[r2SCAN] Mn₂Pd₅Cu (space group No. 139): magnetic moment = 1.2 μB/atom
[r2SCAN+rVV10 shifted to the HSE06 gap] SrCaSe2 (space group P63/mmc): E_onset (direct absorption, α = 1/μm) = 3.54 eV, calculated optical absorption onset relative to Eg = 0.76 eV, E_onset (direct absorption, α = 10/μm) = 3.80 eV, direct-transition absorption coefficient α(589 nm) = 0.00 per μm, theoretical maximum power conversion efficiency of a 0.5 μm thick solar cell from direct absorption = 0.8 %
[r2SCAN] Nb2NiSi2 (space group C2/m): elastic constant C11 = 345 GPa, elastic constant C12 = 163 GPa, elastic constant C13 = 125 GPa, elastic constant C22 = 324 GPa, elastic constant C23 = 149 GPa, elastic constant C33 = 379 GPa
[r2SCAN] LaFeAl (space group No. 12): mean net atomic charge of La from Bader analysis = 1.15 e, mean net atomic charge of Fe from Bader analysis = -1.20 e, mean net atomic charge of Al from Bader analysis = 0.05 e
[r2SCAN] Eu₂Cu₆P₅ (space group No. 139): imaginary part of the interband dielectric function at 0.5 eV = 33, imaginary part of the interband dielectric function at 0.75 eV = 25, imaginary part of the interband dielectric function at 1 eV = 20, imaginary part of the interband dielectric function at 1.25 eV = 16, imaginary part of the interband dielectric function at 1.5 eV = 12, imaginary part of the interband dielectric function at 2 eV = 12
[r2SCAN+U] gillespite II (BaFeSi₄O₁₀): separation of the two highest valence bands in the VBM spin channel = 0.00 eV, energy distance to the opposite-spin VBM = 0.52 eV
[HSE06] C₄H₇N₅O₂ (space group No. 14): calculated smallest valence-to-conduction band separation at the same k-point = 5.03 eV, calculated band gap in the presence of spin-orbit coupling = 5.02 eV
[r2SCAN] SrCuVO₄(OH) (space group No. 19): ΔEf = -2.2 eV atom⁻¹
[r2SCAN] Fe₁₄IrGa (space group No. 65): Fe 3d orbital occupancy per atom = 6.7, occupied Fe 3d band centre relative to EF = -2.50 eV, Ir 5d orbital occupancy per atom = 8.1, occupied Ir 5d band centre relative to EF = -3.53 eV, Ga 4s orbital occupancy per atom = 1.3, occupied Ga 4s band centre relative to EF = -7.80 eV
[r2SCAN+U] Cu₅F₈ (space group No. 12): largest magnetic moment from the spin density integrated over an atomic sphere = 0.78 μB
[r2SCAN] Ag₄GaAl₂ (space group No. 156): free-carrier plasma energy without interband screening = 6.54 eV, unscreened plasma energy (minimum over polarisation directions) = 5.84 eV, lowest plasmon excitation energy = 10.43 eV, plasmonic FOM (−Re ε/Im ε) at 633 nm = 0.72, solar absorptivity of the opaque material = 23 %, daylight transmittance of a 10 nm film = 16 %
[r2SCAN] WMnAl (space group No. 107): average Bader volume per W atom = 19.8 Å³, average Bader volume per Mn atom = 13.4 Å³, average Bader volume per Al atom = 7.1 Å³